First-principles data

Compound  Symmetry  Theory  V/N [Å^3/atom]
FeMnB  Fmmm  MACE-MPA-0 (machine-learned potential)  8.7
CuFeV4O12  C2  PBE+U  14.1